When trigonal GeP [P3̄m1, No. 164] is calculated with rev-vdW-DF2, the unit-cell edge length a is 3.708 Å, the lattice parameter c is 6.818 Å, the mass density is 4.237 g/cm³, the average nearest-neighbor distance is 2.382 Å and the shortest interatomic distance involving Ge is 2.382 Å. Experiment gives GeP (tetragonal high-pressure phase (distorted NaCl), quenched, I4mm) a density of 4.9 g/cm³ (X-ray density).